{"formula": "a-SiO₂ surface at a coverage of 4.1 OH/nm²", "case": "band of the antisymmetric C-H stretch of CH3 bonded to C (2 modes per cell) at the reacting site after the step (O)2Hf(NEtMe)2* + H2O → (O)2Hf(NEtMe)(OH)* + HNEtMe (earlier: Hf(NEtMe)4 binds at O-H and loses NEtMe as HNEtMe, then the grafted group loses NEtMe as HNEtMe to another O-H), computational cell 1.5 nm² in area", "xc": "r2SCAN+rVV10", "remark": "such values missed their lab check in r2SCAN+rVV10; one small patch, and a learned potential made the glass; the product may have lower forms", "intensity-weighted average harmonic wavenumber [cm⁻¹]": 3100, "0→1 transition wavenumber (Morse oscillator estimate) [cm⁻¹]": 2971, "harmonic wavenumber with deuterium substituted for hydrogen [cm⁻¹]": 2296}